First-principles data

When LiMg₂Pt (Fm3̄m, no. 225) (+1% biaxial strain in the (111) plane) is calculated with DFT (PBE) (remark: without LO-TO splitting), the top zone-centre optical mode is 361 cm⁻¹.